triclinic NH3Se2Br2 (P-1, triclinic); r2SCAN+D4; total magnetic moment per atom 0.0 Bohr magnetons per atom
rhombohedral IrYH6 (R-3m, rhombohedral); DFT (r2SCAN); total magnetic moment per atom 0.0 Bohr magnetons per atom